LAK run on Nb2MoIrO8 [Imm2] finished: net moment = 0.1 μB/atom